Bi3 S1 Sb3 Se2 Te6 (Cm, #8) was studied in revPBE+D3(BJ) (remark: doubtful: it includes the strain energy of another functional's geometry), where its ΔE_f equals -0.25 eV per atom.

Co1 Ge1 Ni1 Si1 (P4mm, #99) was studied in DFT-PBE (remark: doubtful: it includes the strain energy of another functional's geometry), where its ΔE_f equals -0.26 eV per atom.